Calculated properties

Q: What does DFT (LDA) give for Nb$_3$MoN$_4$ (P$\bar{6}$m2, hexagonal) (+1.5% biaxial strain parallel to (0001), zero out-of-plane strain)?
A: The calculated bandgap energy is 0.00 eV.

Task: estimate the r2SCAN0 result for Li2AlGaSe4 (I-4).
Answer: calculated bandgap energy 4.57 eV